DFT results

According to HISS, Ge4Si [Cm] has a computed widest gap near the Fermi level of 1.365 eV and a computed gap between filled and empty levels of 1.365 eV. As measured, Ge0.8Si0.2 (alloy, Fd-3m) has a band gap of 0.86 eV (single crystal).
According to GGA-PBEsol, Ta3Nb4N7 [I4/mmm] has a density of states within about 0.4 eV of the Fermi level of 0.439 states/eV per atom.
At the HSE level, the (0001) surface of TiMo4 [R-3m] (9.1 Å film) (remark: doubtful: it includes the strain energy of another functional's geometry) shows a surface energy of 3.02 J/m².
According to GGA-PBEsol, CeRuSn [C2/m, #12] has an energy of formation of -0.61 eV per atom.
According to GGA-PBEsol, TaNi2Al3 [P4/mmm, #123] (remark: without LO-TO splitting) has a top optical phonon of 363 cm⁻¹.
At the r²SCAN level, CoPdAu2Sn4 [C2/m, #12] shows an energy of formation of -0.18 eV per atom.
At the DD-r2SCANH level, a Te substitutional on Ta in LaTaO4 (lanthanum tantalate) [Cmc2_1, #36] (site fraction 1/4) shows a computed widest gap near the Fermi level of 2.046 eV, a computed gap between filled and empty levels of 1.902 eV, a net spin moment of the cell of 1 μB and a largest spin moment on one atom of 0.190 μB.
According to r²SCAN, a (001)-oriented surface of NiAu2Zn2 [C2/m, #12] (5.3 Å slab) has a work function of 4.51 eV.